DFT results

Formula; Space group; Functional; Result
trigonal Cu₂CeCs₃Cl₉; P-3m1; r2SCAN+rVV10; "local magnetic moment on Ce 0.82 Bohr magnetons; local magnetic moment on Cu 0.29 Bohr magnetons"
La4CoBi; C2/c; r²SCAN; calculated electronic band gap 0.00 eV